Simulation summary

Calculations on AlNaP₂Rb₂ (Ibam) with r2SCAN+rVV10 yield a formation enthalpy of -0.69 eV/atom.
With r2SCAN+U, we obtain for FO₃V₂ (C2) a formation enthalpy of -2.67 eV/atom.
With DFT-r2SCAN, we obtain for Pb2MgIrO6 (P21/c) a formation enthalpy of -1.44 eV/atom.
Calculations on Ga₄La₂Pt₅ (Fmmm) with DFT-r2SCAN yield a formation enthalpy of -0.98 eV/atom.
Calculations on Pd₅Sn₄Sr₂ (Fmmm) with DFT-r2SCAN yield a formation enthalpy of -0.66 eV/atom.
Calculations on Li₂OPY (P4/mmm) with DFT-r2SCAN yield a formation enthalpy of -1.94 eV/atom.
Calculations on La₇Pt₁₆ (I4̄2m) with DFT-r2SCAN yield a formation enthalpy of -1.15 eV/atom.
Calculations on Au₃Pd₄Sc (I4/mmm) with DFT-r2SCAN yield a formation enthalpy of -0.51 eV/atom.